DFT results

crystal  system  theory  remark  activation barrier from the adsorbed state [eV]
TiN (100), bare  reaction Ru(cymene)(chd) → Ru(cymene)* + chd* (Ru(cymene)(chd) = (1,3-cyclohexadiene)(p-cymene)ruthenium) at a full inhibitor layer of acetylacetone (enol) (bound by Hacac → C5H7O2* + ½ H2; 3.4 per nm²), less one molecule per cell,, in-plane cell area 1.78 nm²  optB88-vdW//r²SCAN+rVV10  not checked against measurements; from a constrained structure, not a true saddle; its electronic state is in doubt  4.99